Relaxed structures from a DFT study of the reaction OH* + CF3COOH → O2CCF3* + H2O (surface group's replacement) on hydroxylated bixbyite Y2O3(111), with 3.1 bridging OH per nm²

They can include metastable forms and reference structures, such as a clean host or a free molecule. Learned potentials proposed many of the starting structures, and made any amorphous part.

A slab (C2F3H13O80Y48), relaxed in r2SCAN+rVV10 with the first 49 atoms held:
146
Lattice="14.9658 0 0 -7.4829 12.9608 0 0 0 30" pbc="T T F"
H -1.825 3.313 6.002
H 5.525 9.718 6.001
H -3.696 12.884 6
H 0.259 6.599 6.153
H -1.896 9.438 6.152
H 1.63 9.884 6.155
O -1.912 3.443 6.949
O 5.454 9.578 6.948
O -3.539 12.894 6.947
O 0.044 6.606 7.089
O -1.782 9.615 7.089
O 1.737 9.692 7.09
O 3.625 6.319 7.573
O -3.821 6.657 7.573
O 0.195 12.936 7.573
O 10.947 0.073 7.771
O 9.253 3.142 7.771
O 2.074 3.438 7.77
O 5.58 3.372 7.772
O 7.615 6.438 7.772
O 9.425 9.44 7.77
Y -1.958 5.546 8.085
Y 3.656 8.487 8.086
Y -1.699 11.879 8.085
Y 3.739 2.058 8.239
Y 7.326 2.067 8.162
Y 11.31 2.204 8.24
Y 9.509 5.306 8.162
Y 5.612 5.577 8.162
Y 7.398 8.688 8.24
Y 1.765 5.472 8.426
Y -0.001 8.637 8.362
Y -3.624 8.691 8.426
Y 1.857 11.748 8.427
Y 0.221 2.395 8.503
Y -5.519 11.567 8.505
Y 5.295 11.95 8.504
O 1.839 0.818 8.775
O 13.334 1.179 8.775
O 7.274 10.954 8.776
O 5.481 0.798 9.087
O 11.531 4.343 9.086
O -0.264 4.528 9.118
O 5.435 7.81 9.087
O 3.69 10.464 9.118
O -3.429 10.92 9.118
O -1.657 7.545 9.301
O 1.773 7.75 9.302
O -0.12 10.617 9.302
O 7.56 2.325 10.305
O 5.716 5.251 10.316
O 9.18 5.424 10.32
O 11.026 1.924 10.467
O 3.641 2.441 10.483
O 7.795 8.581 10.498
O 2.053 5.156 10.64
O 1.984 12.154 10.626
O 0.23 2.144 10.731
O -4.039 8.604 10.662
O -5.734 11.676 10.737
O 5.493 12.09 10.722
Y 2.103 0.943 11.118
Y 13.09 1.348 11.105
Y 7.234 10.672 11.082
Y 5.613 1.345 11.192
Y 10.987 4.181 11.179
Y 5.861 7.421 11.204
Y 0.01 4.319 11.32
Y -3.747 10.782 11.336
Y 3.72 10.807 11.306
Y 7.491 4.333 11.38
Y 9.122 1.22 11.471
Y 3.98 4.446 11.492
Y 1.885 7.292 11.532
Y -2.097 7.679 11.538
Y 0.234 10.947 11.514
Y 9.353 7.297 11.56
O -0.218 6.483 11.907
O 1.966 9.519 11.893
O -1.741 9.911 11.893
O 4.023 0.004 12.026
O 12.93 3.478 12.005
O 5.466 9.474 11.969
O 7.183 0.063 12.178
O 11.329 6.174 12.182
O 3.956 6.706 12.192
O 5.786 3.235 12.394
O 9.276 3.362 12.361
O 7.423 6.347 12.438
O 13.171 0.88 13.337
O 1.646 1.119 13.346
O 7.577 11.038 13.298
O 0.286 4.113 13.518
O 3.732 11.15 13.505
O 9.531 0.82 13.568
O 3.442 4.297 13.591
O -4.026 10.601 13.597
O 9.575 7.87 13.718
O 1.644 7.467 13.842
O 0.209 10.661 13.829
O -1.831 7.802 13.856
Y -0.177 6.228 14.147
Y 2.167 9.658 14.135
Y -1.899 10.021 14.104
Y -1.753 3.147 14.211
Y 5.557 9.889 14.166
Y -3.86 12.899 14.243
Y -0.017 0.044 14.286
Y 3.673 6.442 14.427
Y -3.721 6.453 14.398
Y 0.086 12.916 14.419
Y 9.355 3.009 14.517
Y 5.456 3.335 14.547
Y 9.027 9.83 14.487
Y 11.312 0.147 14.571
Y 1.961 3.087 14.572
Y 7.679 6.554 14.65
O 9.439 5.179 14.785
O 7.339 2.178 14.914
O -2.012 5.176 14.908
O 5.718 5.498 14.933
O 3.985 8.591 14.868
O 7.185 8.689 14.93
O -1.936 12.136 14.874
O 3.821 1.968 15.087
O 11.362 2.306 15.086
O 5.729 11.92 15.527
O -5.729 12.03 15.506
O -0.053 2.054 15.557
O 1.86 5.234 15.682
O 2.012 11.992 15.695
O -3.361 8.242 16.194
H 5.853 11.662 16.445
H -0.276 2.047 16.492
H -5.656 11.951 16.462
H 1.782 5.354 16.633
H -4.219 8.595 16.569
H 1.956 11.859 16.645
O 9.3 9.286 16.817
O 8.551 7.168 16.913
H -2.853 7.917 16.944
C 8.447 8.38 17.108
F 6.903 10.154 17.649
F 6.157 8.122 17.781
C 7.237 8.875 17.937
F 7.577 8.852 19.243

A slab (C2F3H11O79Y48), relaxed in r2SCAN+rVV10 with the first 49 atoms held:
143
Lattice="14.9658 0 0 -7.4829 12.9608 0 0 0 30" pbc="T T F"
H -1.825 3.313 6.002
H 5.525 9.718 6.001
H -3.696 12.884 6
H 0.259 6.599 6.153
H -1.896 9.438 6.152
H 1.63 9.884 6.155
O -1.912 3.443 6.949
O 5.454 9.577 6.948
O -3.539 12.894 6.947
O 0.044 6.606 7.089
O -1.782 9.615 7.089
O 1.737 9.692 7.09
O 3.625 6.319 7.573
O -3.821 6.657 7.573
O 0.195 12.936 7.573
O 10.947 0.073 7.771
O 9.253 3.141 7.771
O 2.074 3.438 7.77
O 5.58 3.372 7.772
O 7.615 6.438 7.772
O 9.425 9.44 7.77
Y -1.958 5.545 8.085
Y 3.656 8.487 8.086
Y -1.699 11.879 8.085
Y 3.739 2.058 8.239
Y 7.326 2.067 8.162
Y 11.31 2.204 8.24
Y 9.509 5.306 8.162
Y 5.612 5.577 8.162
Y 7.398 8.688 8.24
Y 1.765 5.472 8.427
Y -0.001 8.637 8.361
Y -3.624 8.691 8.426
Y 1.857 11.748 8.427
Y 0.221 2.395 8.503
Y -5.519 11.567 8.505
Y 5.295 11.95 8.504
O 1.839 0.818 8.775
O 13.335 1.179 8.775
O 7.274 10.954 8.776
O 5.481 0.798 9.087
O 11.531 4.343 9.086
O -0.263 4.528 9.118
O 5.435 7.81 9.087
O 3.69 10.464 9.118
O -3.429 10.92 9.118
O -1.657 7.545 9.301
O 1.773 7.75 9.302
O -0.12 10.617 9.302
O 7.567 2.329 10.304
O 5.706 5.249 10.316
O 9.169 5.414 10.316
O 11.027 1.915 10.463
O 3.639 2.453 10.475
O 7.79 8.577 10.487
O 1.999 12.144 10.636
O 0.229 2.154 10.731
O 2.033 5.165 10.652
O -4.044 8.606 10.657
O -5.734 11.685 10.732
O 5.508 12.074 10.728
Y 2.101 0.952 11.107
Y 13.098 1.334 11.099
Y 7.256 10.662 11.102
Y 5.616 1.351 11.188
Y 10.988 4.167 11.172
Y 5.842 7.422 11.192
Y -0.007 4.331 11.328
Y -3.735 10.798 11.321
Y 3.738 10.792 11.321
Y 7.486 4.325 11.372
Y 9.127 1.21 11.468
Y 3.968 4.45 11.492
Y 1.861 7.295 11.549
Y 9.353 7.298 11.531
Y 0.237 10.937 11.521
Y -2.122 7.689 11.562
O 1.979 9.516 11.91
O -1.739 9.898 11.899
O 4.022 0.03 11.999
O 12.928 3.451 11.997
O -0.253 6.5 11.953
O 5.499 9.46 12.006
O 7.192 0.065 12.161
O 11.313 6.155 12.156
O 3.937 6.71 12.191
O 5.783 3.239 12.396
O 9.275 3.367 12.374
O 7.404 6.355 12.419
O 13.194 0.836 13.334
O 1.639 1.112 13.344
O 7.643 10.971 13.343
O 0.285 4.121 13.523
O -4.051 10.665 13.519
O 3.78 11.119 13.526
O 9.545 0.807 13.563
O 3.437 4.294 13.592
O 9.565 7.834 13.689
O 0.216 10.67 13.824
O 1.626 7.471 13.864
O -1.949 7.815 13.965
Y -1.928 10.078 14.134
Y -1.733 3.097 14.192
Y -0.222 6.236 14.196
Y 2.178 9.662 14.156
Y 5.621 9.846 14.212
Y -3.872 12.917 14.207
Y -7.474 12.954 14.287
Y 11.197 6.35 14.392
Y 3.641 6.433 14.428
Y 0.096 12.912 14.404
Y 9.348 2.992 14.525
Y 5.45 3.332 14.548
Y 11.325 0.124 14.567
Y 1.95 3.089 14.575
Y 7.638 6.568 14.576
Y 9.156 9.775 14.552
O -2.043 5.111 14.825
O -1.936 12.202 14.807
O 7.339 2.173 14.911
O 9.331 5.174 14.857
O 5.702 5.505 14.933
O 4.013 8.569 14.874
O 3.807 1.977 15.093
O 11.365 2.286 15.075
O 7.291 8.685 15.084
O -0.036 2.011 15.56
O 5.754 11.887 15.553
O -5.708 11.993 15.552
O 1.84 5.225 15.692
O 2.034 11.96 15.687
O -3.665 9.518 16.025
H -0.272 2.033 16.491
C -3.256 8.435 16.51
F -1.054 9.438 16.526
H 5.863 11.683 16.486
H -5.54 12.134 16.488
H 1.752 5.359 16.639
O -3.844 7.348 16.577
H 1.957 11.822 16.634
F -1.158 7.321 16.981
C -1.823 8.475 17.125
F -1.867 8.767 18.424

A slab (C2F3H11O79Y48), relaxed in r2SCAN+rVV10 with the first 49 atoms held:
143
Lattice="14.9658 0 0 -7.4829 12.9608 0 0 0 30" pbc="T T F"
H -1.825 3.313 6.002
H 5.525 9.718 6.001
H -3.696 12.884 6
H 0.259 6.599 6.153
H -1.896 9.438 6.152
H 1.63 9.884 6.155
O -1.912 3.443 6.949
O 5.454 9.577 6.948
O -3.539 12.894 6.947
O 0.044 6.606 7.089
O -1.782 9.615 7.089
O 1.737 9.692 7.09
O 3.625 6.319 7.573
O -3.821 6.657 7.573
O 0.195 12.936 7.573
O 10.947 0.073 7.771
O 9.253 3.141 7.771
O 2.074 3.438 7.77
O 5.58 3.372 7.772
O 7.615 6.438 7.772
O 9.425 9.44 7.77
Y -1.958 5.545 8.085
Y 3.656 8.487 8.086
Y -1.699 11.879 8.085
Y 3.739 2.058 8.239
Y 7.326 2.067 8.162
Y 11.31 2.204 8.24
Y 9.509 5.306 8.162
Y 5.612 5.577 8.162
Y 7.398 8.688 8.24
Y 1.765 5.472 8.427
Y -0.001 8.637 8.361
Y -3.624 8.691 8.426
Y 1.857 11.748 8.427
Y 0.221 2.395 8.503
Y -5.519 11.567 8.505
Y 5.295 11.95 8.504
O 1.839 0.818 8.775
O 13.335 1.179 8.775
O 7.274 10.954 8.776
O 5.481 0.798 9.087
O 11.531 4.343 9.086
O -0.263 4.528 9.118
O 5.435 7.81 9.087
O 3.69 10.464 9.118
O -3.429 10.92 9.118
O -1.657 7.545 9.301
O 1.773 7.75 9.302
O -0.12 10.617 9.302
O 7.564 2.326 10.305
O 5.706 5.249 10.314
O 9.172 5.416 10.315
O 11.026 1.921 10.466
O 3.639 2.444 10.48
O 7.79 8.577 10.49
O 2.039 5.162 10.647
O 1.998 12.153 10.631
O 0.23 2.15 10.73
O -4.041 8.606 10.659
O -5.733 11.676 10.738
O 5.503 12.081 10.725
Y 2.101 0.945 11.113
Y 13.094 1.341 11.102
Y 7.245 10.665 11.096
Y 5.613 1.343 11.191
Y 10.989 4.177 11.177
Y 5.843 7.423 11.193
Y -0.001 4.326 11.324
Y -3.74 10.786 11.335
Y 3.735 10.801 11.317
Y 7.485 4.324 11.367
Y 9.127 1.219 11.472
Y 3.97 4.446 11.491
Y 1.869 7.295 11.541
Y 9.355 7.297 11.537
Y 0.247 10.947 11.51
Y -2.119 7.683 11.555
O -0.245 6.496 11.938
O 1.981 9.517 11.9
O -1.725 9.905 11.887
O 4.021 0.009 12.014
O 12.931 3.463 11.996
O 5.483 9.462 11.993
O 7.192 0.067 12.167
O 11.315 6.165 12.17
O 3.941 6.707 12.19
O 5.784 3.236 12.392
O 9.274 3.377 12.375
O 7.404 6.347 12.415
O 13.178 0.857 13.336
O 1.64 1.116 13.339
O 7.596 11 13.323
O 0.287 4.122 13.519
O 3.765 11.133 13.522
O 9.541 0.821 13.566
O 3.438 4.293 13.59
O -4.013 10.608 13.574
O 9.55 7.842 13.688
O 0.234 10.677 13.819
O 1.628 7.472 13.853
O -1.921 7.826 13.933
Y 2.182 9.657 14.144
Y -1.871 10.062 14.101
Y -1.742 3.118 14.197
Y -0.211 6.233 14.172
Y 5.597 9.862 14.199
Y -3.868 12.898 14.228
Y -0.004 0.017 14.287
Y 3.646 6.432 14.427
Y 11.214 6.404 14.422
Y 0.099 12.925 14.414
Y 9.35 3.013 14.528
Y 5.45 3.331 14.545
Y 9.084 9.789 14.529
Y 11.318 0.14 14.571
Y 1.954 3.083 14.571
Y 7.639 6.567 14.57
O -2.033 5.137 14.842
O -1.927 12.178 14.828
O 7.341 2.182 14.913
O 9.351 5.194 14.871
O 5.702 5.503 14.931
O 4.002 8.573 14.871
O 7.243 8.675 15.043
O 3.815 1.969 15.083
O 11.36 2.302 15.08
O -5.74 12.04 15.512
O -0.048 2.038 15.552
O 5.742 11.898 15.55
O 1.852 5.227 15.685
O 2.023 11.993 15.695
H -5.513 11.962 16.442
H -0.266 2.043 16.488
O -3.798 7.498 16.521
O -4.536 9.624 16.497
H 5.862 11.695 16.482
H 1.765 5.354 16.634
H 1.95 11.856 16.643
F -1.556 9.53 16.691
C -3.762 8.699 16.821
C -2.515 9.153 17.626
F -1.966 8.191 18.355
F -2.727 10.211 18.396

A slab (C2F3H11O79Y48), relaxed in r2SCAN+rVV10 with the first 49 atoms held:
143
Lattice="14.9658 0 0 -7.4829 12.9608 0 0 0 30" pbc="T T F"
H -1.825 3.313 6.002
H 5.525 9.718 6.001
H -3.696 12.884 6
H 0.259 6.599 6.153
H -1.896 9.438 6.152
H 1.63 9.884 6.155
O -1.912 3.443 6.949
O 5.454 9.577 6.948
O -3.539 12.894 6.947
O 0.044 6.606 7.089
O -1.782 9.615 7.089
O 1.737 9.692 7.09
O 3.625 6.319 7.573
O -3.821 6.657 7.573
O 0.195 12.936 7.573
O 10.947 0.073 7.771
O 9.253 3.141 7.771
O 2.074 3.438 7.77
O 5.58 3.372 7.772
O 7.615 6.438 7.772
O 9.425 9.44 7.77
Y -1.958 5.545 8.085
Y 3.656 8.487 8.086
Y -1.699 11.879 8.085
Y 3.739 2.058 8.239
Y 7.326 2.067 8.162
Y 11.31 2.204 8.24
Y 9.509 5.306 8.162
Y 5.612 5.577 8.162
Y 7.398 8.688 8.24
Y 1.765 5.472 8.427
Y -0.001 8.637 8.361
Y -3.624 8.691 8.426
Y 1.857 11.748 8.427
Y 0.221 2.395 8.503
Y -5.519 11.567 8.505
Y 5.295 11.95 8.504
O 1.839 0.818 8.775
O 13.335 1.179 8.775
O 7.274 10.954 8.776
O 5.481 0.798 9.087
O 11.531 4.343 9.086
O -0.263 4.528 9.118
O 5.435 7.81 9.087
O 3.69 10.464 9.118
O -3.429 10.92 9.118
O -1.657 7.545 9.301
O 1.773 7.75 9.302
O -0.12 10.617 9.302
O 7.565 2.321 10.305
O 5.696 5.244 10.31
O 9.168 5.398 10.306
O 11.03 1.928 10.471
O 3.637 2.439 10.48
O 7.777 8.58 10.478
O 2.037 5.159 10.646
O 2.001 12.155 10.634
O 0.229 2.15 10.734
O -4.043 8.608 10.65
O -5.732 11.674 10.74
O 5.506 12.083 10.731
Y 2.1 0.941 11.114
Y 13.095 1.344 11.11
Y 7.247 10.664 11.098
Y 5.614 1.336 11.192
Y 10.99 4.183 11.18
Y 5.829 7.42 11.191
Y -0.001 4.325 11.327
Y -3.733 10.782 11.344
Y 3.735 10.804 11.32
Y 7.476 4.317 11.361
Y 9.131 1.222 11.474
Y 3.966 4.44 11.487
Y 1.868 7.293 11.538
Y 9.336 7.294 11.486
Y -2.111 7.698 11.543
Y 0.24 10.948 11.519
O -0.241 6.493 11.924
O 1.981 9.517 11.904
O -1.725 9.909 11.887
O 4.018 0.007 12.014
O 12.928 3.469 12.006
O 5.486 9.463 12.002
O 7.202 0.073 12.168
O 11.307 6.179 12.178
O 3.935 6.703 12.19
O 5.779 3.227 12.391
O 9.272 3.393 12.382
O 7.384 6.334 12.394
O 13.19 0.864 13.347
O 7.618 10.981 13.337
O 1.637 1.104 13.35
O 0.268 4.131 13.535
O 3.769 11.135 13.53
O 9.554 0.843 13.567
O 3.429 4.285 13.584
O 9.479 7.843 13.593
O -4.013 10.611 13.599
O 0.244 10.685 13.834
O 1.622 7.468 13.856
O -1.902 7.817 13.878
Y 2.183 9.653 14.143
Y -1.755 3.146 14.212
Y -0.229 6.25 14.157
Y 5.6 9.857 14.208
Y -1.864 10.064 14.156
Y -3.868 12.898 14.227
Y -0.002 0.005 14.294
Y 3.641 6.424 14.427
Y -3.761 6.517 14.382
Y 0.112 12.942 14.415
Y 9.363 3.05 14.535
Y 5.445 3.324 14.544
Y 7.627 6.564 14.547
Y 9.096 9.744 14.521
Y 11.32 0.149 14.578
Y 1.948 3.085 14.576
O -1.917 12.219 14.797
O 7.358 2.211 14.912
O -2.08 5.183 14.857
O 9.378 5.251 14.896
O 5.697 5.495 14.92
O 4.005 8.565 14.868
O 3.802 1.969 15.094
O 11.362 2.313 15.094
O 7.249 8.666 15.062
O -0.049 2.028 15.563
O 5.749 11.895 15.557
O -5.71 11.957 15.556
O 1.879 5.215 15.698
O 2.031 12.031 15.708
O -4.238 8.488 16.002
H -0.276 2.04 16.496
O -2.303 9.522 16.496
H 5.853 11.688 16.49
H -5.607 12.081 16.503
H 1.796 5.344 16.647
H 1.949 11.886 16.654
C -3.426 9.09 16.767
F -5.071 10.148 18.094
C -3.979 9.344 18.193
F -4.372 8.205 18.774
F -3.106 9.946 18.992

A slab (C2F3H11O79Y48), relaxed in r2SCAN+rVV10 with the first 49 atoms held:
143
Lattice="14.9658 0 0 -7.4829 12.9608 0 0 0 30" pbc="T T F"
H -1.825 3.313 6.002
H 5.525 9.718 6.001
H -3.696 12.884 6
H 0.259 6.599 6.153
H -1.896 9.438 6.152
H 1.63 9.884 6.155
O -1.912 3.443 6.949
O 5.454 9.578 6.948
O -3.539 12.894 6.947
O 0.044 6.606 7.089
O -1.782 9.615 7.089
O 1.737 9.692 7.09
O 3.625 6.319 7.573
O -3.821 6.657 7.573
O 0.195 12.936 7.573
O 10.947 0.073 7.771
O 9.253 3.142 7.771
O 2.074 3.438 7.77
O 5.58 3.372 7.772
O 7.615 6.438 7.772
O 9.425 9.44 7.77
Y -1.958 5.546 8.085
Y 3.656 8.487 8.086
Y -1.699 11.879 8.085
Y 3.739 2.058 8.239
Y 7.326 2.067 8.162
Y 11.31 2.204 8.24
Y 9.509 5.306 8.162
Y 5.612 5.577 8.162
Y 7.398 8.688 8.24
Y 1.765 5.472 8.426
Y -0.001 8.637 8.362
Y -3.624 8.691 8.426
Y 1.857 11.748 8.427
Y 0.221 2.395 8.503
Y -5.519 11.567 8.505
Y 5.295 11.95 8.504
O 1.839 0.818 8.775
O 13.334 1.179 8.775
O 7.274 10.954 8.776
O 5.481 0.798 9.087
O 11.531 4.343 9.086
O -0.264 4.528 9.118
O 5.435 7.81 9.087
O 3.69 10.464 9.118
O -3.429 10.92 9.118
O -1.657 7.545 9.301
O 1.773 7.75 9.302
O -0.12 10.617 9.302
O 7.565 2.321 10.304
O 5.696 5.244 10.309
O 9.168 5.398 10.306
O 11.03 1.927 10.471
O 3.636 2.439 10.48
O 7.778 8.58 10.478
O 2.037 5.159 10.646
O -4.043 8.608 10.65
O 2.001 12.155 10.634
O 0.229 2.15 10.734
O -5.733 11.674 10.74
O 5.506 12.083 10.73
Y 2.099 0.941 11.114
Y 13.095 1.343 11.11
Y 7.248 10.664 11.099
Y 5.614 1.336 11.192
Y 10.99 4.183 11.18
Y 5.83 7.42 11.191
Y 0 4.325 11.327
Y -3.733 10.782 11.344
Y 3.735 10.804 11.32
Y 7.477 4.317 11.361
Y 9.131 1.222 11.474
Y 3.966 4.44 11.488
Y 1.868 7.294 11.539
Y 9.336 7.293 11.486
Y -2.111 7.699 11.543
Y 0.241 10.948 11.519
O -0.241 6.494 11.924
O 1.982 9.518 11.904
O -1.726 9.909 11.886
O 4.017 0.007 12.014
O 12.928 3.469 12.007
O 5.486 9.463 12.001
O 7.202 0.073 12.168
O 11.307 6.179 12.177
O 3.935 6.704 12.19
O 5.779 3.227 12.391
O 9.272 3.393 12.382
O 7.384 6.334 12.394
O 13.19 0.863 13.348
O 7.619 10.982 13.338
O 1.637 1.104 13.351
O 0.269 4.133 13.535
O 3.77 11.136 13.529
O 9.555 0.842 13.566
O 3.429 4.285 13.583
O 9.479 7.842 13.593
O -4.013 10.611 13.598
O 0.243 10.685 13.833
O 1.622 7.469 13.857
O -1.903 7.818 13.879
Y 2.184 9.656 14.145
Y -1.754 3.147 14.212
Y -0.228 6.251 14.157
Y 5.6 9.857 14.207
Y -1.864 10.065 14.156
Y -3.867 12.898 14.227
Y -0.002 0.005 14.297
Y 3.641 6.424 14.428
Y -3.762 6.517 14.38
Y 0.113 12.942 14.413
Y 9.363 3.05 14.534
Y 5.445 3.324 14.544
Y 7.626 6.564 14.547
Y 9.097 9.744 14.522
Y 11.32 0.149 14.577
Y 1.949 3.085 14.577
O -1.917 12.219 14.796
O 7.358 2.211 14.912
O -2.08 5.183 14.857
O 9.377 5.251 14.896
O 5.697 5.494 14.92
O 4.006 8.566 14.868
O 3.802 1.969 15.093
O 11.362 2.313 15.093
O 7.249 8.666 15.062
O -0.049 2.029 15.563
O 5.747 11.895 15.557
O -5.709 11.956 15.557
O 1.881 5.214 15.7
O 2.032 12.022 15.703
O -4.239 8.489 16.003
H -0.274 2.043 16.497
O -2.3 9.516 16.498
H 5.849 11.687 16.49
H -5.598 12.075 16.505
H 1.798 5.346 16.648
H 1.947 11.881 16.649
C -3.419 9.077 16.772
F -5.019 10.148 18.14
C -3.958 9.301 18.207
F -4.392 8.159 18.751
F -3.061 9.841 19.024

A slab (C2F3H11O79Y48), relaxed in r2SCAN+rVV10 with the first 49 atoms held:
143
Lattice="14.9658 0 0 -7.4829 12.9608 0 0 0 30" pbc="T T F"
H -1.825 3.313 6.002
H 5.525 9.718 6.001
H -3.696 12.884 6
H 0.259 6.599 6.153
H -1.896 9.438 6.152
H 1.63 9.884 6.155
O -1.912 3.443 6.949
O 5.454 9.578 6.948
O -3.539 12.894 6.947
O 0.044 6.606 7.089
O -1.782 9.615 7.089
O 1.737 9.692 7.09
O 3.625 6.319 7.573
O -3.821 6.657 7.573
O 0.195 12.936 7.573
O 10.947 0.073 7.771
O 9.253 3.142 7.771
O 2.074 3.438 7.77
O 5.58 3.372 7.772
O 7.615 6.438 7.772
O 9.425 9.44 7.77
Y -1.958 5.546 8.085
Y 3.656 8.487 8.086
Y -1.699 11.879 8.085
Y 3.739 2.058 8.239
Y 7.326 2.067 8.162
Y 11.31 2.204 8.24
Y 9.509 5.306 8.162
Y 5.612 5.577 8.162
Y 7.398 8.688 8.24
Y 1.765 5.472 8.426
Y -0.001 8.637 8.362
Y -3.624 8.691 8.426
Y 1.857 11.748 8.427
Y 0.221 2.395 8.503
Y -5.519 11.567 8.505
Y 5.295 11.95 8.504
O 1.839 0.818 8.775
O 13.334 1.179 8.775
O 7.274 10.954 8.776
O 5.481 0.798 9.087
O 11.531 4.343 9.086
O -0.264 4.528 9.118
O 5.435 7.81 9.087
O 3.69 10.464 9.118
O -3.429 10.92 9.118
O -1.657 7.545 9.301
O 1.773 7.75 9.302
O -0.12 10.617 9.302
O 7.567 2.321 10.307
O 5.71 5.249 10.312
O 9.179 5.419 10.315
O 11.022 1.929 10.474
O 3.641 2.439 10.482
O 7.788 8.581 10.493
O 2.054 5.155 10.637
O 1.987 12.159 10.635
O 0.228 2.142 10.73
O -4.038 8.601 10.655
O -5.737 11.674 10.74
O 5.497 12.087 10.726
Y 2.102 0.94 11.115
Y 13.09 1.347 11.107
Y 7.237 10.67 11.094
Y 5.612 1.339 11.193
Y 10.991 4.184 11.182
Y 5.846 7.424 11.193
Y 0.012 4.317 11.32
Y -3.744 10.779 11.344
Y 3.723 10.808 11.315
Y 7.487 4.323 11.36
Y 9.124 1.221 11.486
Y 3.977 4.443 11.489
Y 1.882 7.292 11.531
Y 9.355 7.301 11.533
Y -2.094 7.68 11.532
Y 0.229 10.946 11.523
O -0.213 6.478 11.899
O 1.969 9.52 11.899
O -1.741 9.908 11.897
O 4.022 0.003 12.02
O 12.932 3.477 12
O 5.469 9.467 11.985
O 7.185 0.067 12.186
O 11.315 6.177 12.195
O 3.952 6.703 12.19
O 5.789 3.233 12.39
O 9.273 3.394 12.389
O 7.411 6.34 12.41
O 13.164 0.877 13.342
O 1.637 1.115 13.339
O 7.574 11.012 13.323
O 0.282 4.113 13.52
O 3.745 11.145 13.52
O 9.528 0.837 13.583
O 3.438 4.291 13.586
O -4.034 10.601 13.594
O 9.538 7.858 13.681
O 1.64 7.466 13.842
O -1.827 7.784 13.811
O 0.211 10.661 13.837
Y -0.188 6.23 14.143
Y 2.168 9.656 14.14
Y -1.903 10.007 14.133
Y -1.758 3.149 14.209
Y 5.573 9.87 14.191
Y -3.867 12.891 14.235
Y -0.016 0.033 14.287
Y 3.656 6.433 14.426
Y -3.702 6.519 14.4
Y 0.084 12.918 14.429
Y 9.354 3.049 14.543
Y 5.452 3.33 14.543
Y 9.038 9.797 14.527
Y 11.305 0.152 14.577
Y 1.957 3.081 14.571
Y 7.648 6.565 14.561
O 7.346 2.195 14.922
O -2.039 5.182 14.873
O 9.415 5.254 14.916
O 5.713 5.498 14.926
O 3.987 8.579 14.874
O -1.943 12.136 14.866
O 7.207 8.659 14.996
O 3.819 1.964 15.076
O 11.352 2.318 15.091
O 5.732 11.906 15.549
O -5.741 12.05 15.507
O -0.059 2.052 15.553
O 1.874 5.222 15.684
O 2.01 12.002 15.7
O -3.231 8.629 15.956
H -0.27 2.047 16.491
H 5.842 11.701 16.482
H -5.588 11.962 16.452
H 1.777 5.352 16.631
H 1.934 11.857 16.647
C -3.878 9.34 16.766
O -5.098 9.566 16.772
F -1.748 10.104 17.563
C -3.051 10.033 17.882
F -3.486 11.278 18.107
F -3.155 9.342 19.028
